## Ca3Fe2O5Cl2 (space group I4/mmm)
r2SCAN+U results
largest local moment: 3.77 μ_B
saturation magnetisation μ_0M_s: 0.00 T
energy by which FM order is favored over the best competing order: -323 meV per magnetic atom

## monoclinic Ni1 O6 Rh1 Sr2 (space group P2_1/c)
DFT-r2SCAN results
largest local moment: 1.60 μ_B
saturation magnetisation μ_0M_s: 0.00 T
energy by which FM order is favored over the best competing order: -12 meV per magnetic atom

## rhombohedral Cr3 Li4 Mo1 O8 (space group R-3m)
DFT-HSE06 results
largest local moment: 2.43 μ_B
saturation magnetisation μ_0M_s: 0.49 T
energy by which FM order is favored over the best competing order: -124 meV per magnetic atom

## ThMnSiO (space group P4/nmm)
DFT-r2SCAN results
largest local moment: 3.55 μ_B
saturation magnetisation μ_0M_s: 0.00 T
abs(P(E_F)): 0.0 %
energy by which FM order is favored over the best competing order: -256 meV per magnetic atom

## orthorhombic Na3 O3 Ru1 (space group Cmcm)
DFT-r2SCAN results
largest local moment: 0.50 μ_B
saturation magnetisation μ_0M_s: 0.00 T
energy by which FM order is favored over the best competing order: -5 meV per magnetic atom

## orthorhombic F2 O1 V1 (space group Ima2)
DFT-PBE results
largest local moment: 0.76 μ_B
saturation magnetisation μ_0M_s: 0.00 T
abs(P(E_F)): 0.0 %
energy by which FM order is favored over the best competing order: -8 meV per magnetic atom

## tetragonal La1 Si1 Zr1 (space group P4/nmm)
DFT-r2SCAN results
largest local moment: 0.20 μ_B
saturation magnetisation μ_0M_s: 0.05 T
abs(P(E_F)): 10 %

## orthorhombic Au1 Mn1 (space group Pmn2_1)
DFT-r2SCAN results
largest local moment: 4.20 μ_B
saturation magnetisation μ_0M_s: 0.00 T
abs(P(E_F)): 0.0 %
energy by which FM order is favored over the best competing order: -184 meV per magnetic atom
measured: Au1 Mn1 (body-centred tetragonal, c/a < 1, P4/mmm): ordered moment 4.2 μB (for Mn)